Computed values

| Compound | Space group | Functional | net magnetization [μB per atom] |
|---|---|---|---|
| NbCO4 | Cmm2 | GGA-PBE | 0.00 |